Crystal & System & Method & Remark & Result \\
\hline
CH$_{3}$CO* → CH$_{3}$C* + O* on Ru(10$\bar{1}$1) & - & optB88-vdW//rev-vdW-DF2 & not checked against measurements & reaction energy for separately adsorbed reactants and products -1.10 eV \\
F-terminated Si$_{0.5}$Ge$_{0.5}$(100)-(2×1) surface with one F per dimer atom & etch step (*Ge)2(*SiF)GeF → the surface without it + GeF2(g) (GeF2 leaving, with its neighbour's F), surface unit cell of 1.22 nm² & HSE06-D3(BJ)//r²SCAN+rVV10 & not checked against measurements; for the first to leave a perfect terrace; one random arrangement of the alloy & E$_{rxn}$ to the adsorbed product state 3.79 eV \\
the reaction Si2H6* + F* → SiH3SiH2* + HF* on Mo(111) & - & r²SCAN+rVV10//rev-vdW-DF2 & not checked against measurements & reaction energy for separately adsorbed reactants and products -0.20 eV \\
fluorinated β-Ga$_{2}$O$_{3}$(010) with 11.6 F/nm² & ligand transfer F* + Ga(CH3)3 → CH3* + GaF(CH3)2, which hands CH3 to a top Ga atom (originally bonded to 3 F and 2 O), surface unit cell of 1.37 nm² & rev-vdW-DF2//r²SCAN+rVV10 & not checked against measurements; the surface is metastable, as it has a lower form & energy of reaction from the isolated reactants to the adsorbed products, without desorption -2.36 eV; reaction energy from the separated reactants to the separated products, in the surface's lowest form found -0.60 eV \\
*SiBr$_{3}$Cl → *SiBr$_{3}$ + *Cl on C54-TiSi$_{2}$(111) (Si-terminated) & - & r²SCAN+rVV10//rev-vdW-DF2 & not checked against measurements & reaction energy for separately adsorbed reactants and products -0.75 eV \\
amorphous SiO$_{2}$ with 4.1×10¹⁴ OH/cm² & reaction [C2H3O2]* + HfCp(NMe2)3 → NMe2* + [C2H3O2]Hf(C5H5)(NMe2)2 (HfCp(NMe2)3 = (cyclopentadienyl)tris(dimethylamido)hafnium) at a full inhibitor layer of acetic acid (bound by AcOH + OH* → C2H3O2* + H2O; 3.4 per nm²), 1.45 nm² surface unit cell & r²SCAN+rVV10 & not checked against measurements; one patch of a glass that a learned potential made; the slab has a lower form & reaction energy to the adsorbed products, relative to the separated reactants -1.35 eV \\
hydrogenated amorphous silicon carbon nitride (SiCN:H) with 39 at.% H (model composition Si$_{36}$N$_{22}$C$_{28}$H$_{54}$) & reaction Si-CH3 + H2S → Si-SH + CH4 of one molecule with one Si-CH3 bond, one bond chosen for a low TS, 1.87 Å long, coordination 1 N + 3 C at the attacked Si and 3 H + 1 Si at the leaving C, angles to the bond at that C 111°, 111°, 112° & rev-vdW-DF2 on r²SCAN+rVV10 geometries & the same calculation in r2SCAN+rVV10 missed its lab check on reaction energies; the glass is a bond-switching model & reaction energy ΔE (from the isolated molecule and bare glass, byproduct released as gas, negative if favorable) -0.86 eV \\
bare W(110) slab & reaction [C2H5O]* + HfCp2Me2 → Me* + [C2H5O]Hf(C5H5)2Me (HfCp2Me2 = bis(cyclopentadienyl)dimethylhafnium) at a full inhibitor layer of ethanol (bound by EtOH → C2H5O* + ½ H2; 6.7 per nm²), less one molecule per cell,, 1.48 nm² surface unit cell & optB88-vdW//r²SCAN+rVV10 & not checked against measurements; the reference layer relaxed to a lower form; the separated products may be too high & ΔE, separated reactants → separated products 0.33 eV \\
the reaction Ni(tmeda)Cl* + AlH(CH3)2Cl* → NiH(tmeda)Cl* + Al(CH3)2Cl* on Al/Ni-terminated NiAl(110) & tmeda: tetramethylethylenediamine & RPBE//rev-vdW-DF2 & this method puts whole depositions too far uphill & reaction energy for separately adsorbed reactants and products -0.73 eV \\
reaction Rh(Cp)* + O* → Rh(cyclo[CCHCHCHCH])* + OH* on Rh(211) & - & r²SCAN+rVV10//rev-vdW-DF2 & this method puts whole depositions too far uphill; the slab's lower magnetic state isn't used & reaction energy for separately adsorbed reactants and products -0.03 eV \\
reaction Ir(hfac)(CO)2* + O* → Ir(CF3C(O)CC(CF3)O)(CO)2* + OH* on Ir(111) & hfac: hexafluoroacetylacetonate & r²SCAN+rVV10//rev-vdW-DF2 & this method puts whole depositions too far uphill & reaction energy for separately adsorbed reactants and products 0.13 eV \\
amorphous Si$_{3}$N$_{4}$ film surface with NH$_{2}$ and NH site densities of 4.3 and 4.3 nm⁻², respectively & reaction N-H* + HfI4 → N-HfI3* + HI at a full inhibitor layer of acetylacetone (enol) (bound by Hacac + NH2* → C5H7O2* + NH3; 3.4 per nm²), less one molecule per cell,, 1.16 nm² surface unit cell & ωB97M-V//r²SCAN+rVV10 & not checked against measurements; its edge-sharing tetrahedra may be unusually reactive; one patch of a glass that a learned potential made; the slab has a lower form & ΔE, separated reactants → separated products -0.24 eV \\